compound	case	theory	remark	result
amorphous multicomponent oxide with In, Ga and Zn cations in a mole ratio of 1:3:6	Ga atom (bonded to 4 O at 1.83 to 1.89 Å), melt-quench model no. 3, without defects	LAK on r2SCAN geometries	such values missed their lab check; a learned potential made the glass	⁷¹Ga C_Q 15.9 MHz
reduced-density amorphous InGaZnO4 (ρ = 5.24 g cm⁻³)	Ga atom (neighbours O at 1.83, 1.88 and 1.91 Å; H at 1.58 Å; nearest metal Zn at 2.70 Å; 1.55 Å from the defect) at an O vacancy holding one H (charge +1; as H on metal; the missing O was bonded to 1 In, 1 Ga and 1 Zn; nearest metals Ga at 1.5 Å, Zn at 2.4 Å, In at 3.3 Å, Zn at 3.4 Å and Zn at 3.4 Å)	LAK on r2SCAN geometries	such values missed their lab check; a learned potential made the glass; the sign means little, as η is near 1	⁷¹Ga C_Q 21.0 MHz; quadrupole asymmetry parameter η 0.94
amorphous In-Ga-O with In:Ga = 1:5	Ga atom (neighbours O at 1.87, 1.92, 1.98 and 2.00 Å; H at 1.68 Å; nearest metal Ga at 2.95 Å; 1.68 Å from the defect) at an O vacancy holding two H (charge 0; as two H on metals; the missing O was bonded to 1 In and 3 Ga; nearest metals Ga at 2.1 Å, Ga at 2.1 Å, In at 2.3 Å, Ga at 2.8 Å and In at 3.5 Å)	r2SCAN	such values missed their lab check; a learned potential made the glass	⁷¹Ga C_Q 13.6 MHz; quadrupole asymmetry parameter η 0.45
amorphous multicomponent oxide with In, Ga and Zn cations in a mole ratio of 4:2:3	Ga atom (bonded to 4 O; 3.91 Å from the defect) at an O vacancy holding one H (charge -1; as H on metal; the missing O was bonded to 3 In; nearest metals In at 1.7 Å, In at 2.1 Å, In at 2.3 Å, Ga at 3.0 Å and Zn at 3.1 Å)	r2SCAN	such values missed their lab check; a learned potential made the glass; it may ionize in a larger cell; metals trap two of the electrons, and in HSE06 such forms are almost never as stable as charge +1	⁷¹Ga C_Q 20.8 MHz; quadrupole asymmetry parameter η 0.32
amorphous In-Ga-Zn oxide (In:Ga:Zn = 1:3:2)	Ga atom (bonded to 4 O; 2.47 Å from the defect) at an O vacancy holding two H (charge +2; as one H on metal and a hydroxyl; the missing O was bonded to 2 Ga and 1 Zn; nearest metals Ga at 1.7 Å, Zn at 1.9 Å, Ga at 2.5 Å, Ga at 3.1 Å and In at 3.5 Å)	HSE06 on r2SCAN geometries	such values missed their lab check; a learned potential made the glass	⁷¹Ga C_Q 25.3 MHz
amorphous Ga2O3	Ga atom (bonded to 5 O; 3.57 Å from the defect) at interstitial H (charge -1; as H on metal; nearest metals Ga at 1.6 Å, Ga at 1.9 Å, Ga at 2.8 Å, Ga at 2.9 Å and Ga at 2.9 Å)	LAK on r2SCAN geometries	such values missed their lab check; a learned potential made the glass; usually not the lowest form at this charge; the sign means little, as η is near 1	⁷¹Ga C_Q 16.7 MHz
amorphous multicomponent oxide with In, Ga and Zn cations in a mole ratio of 2:3:1	Ga atom (neighbours O at 1.79, 1.87 and 1.87 Å; H at 1.60 Å; nearest metal In at 3.04 Å; 1.6 Å from the defect) at an O vacancy holding one H (charge +1; as H on metal; the missing O was bonded to 2 In and 1 Ga; nearest metals Ga at 1.7 Å, In at 2.1 Å, In at 3.3 Å, In at 3.5 Å and Ga at 3.6 Å)	LAK on r2SCAN geometries	such values missed their lab check; a learned potential made the glass	⁷¹Ga C_Q -21.1 MHz; quadrupole asymmetry parameter η 0.76
amorphous Ga-Zn-O with Ga:Zn = 5:1	Ga atom (bonded to 5 O; 3.59 Å from the defect) at interstitial H (charge +1; as a hydroxyl; nearest metals Ga at 2.5 Å, Zn at 2.6 Å, Ga at 2.8 Å, Ga at 3.4 Å and Zn at 3.5 Å)	HSE06 on r2SCAN geometries	such values missed their lab check; a learned potential made the glass; includes a lasting rearrangement of the glass; the sign means little, as η is near 1	⁷¹Ga C_Q 20.0 MHz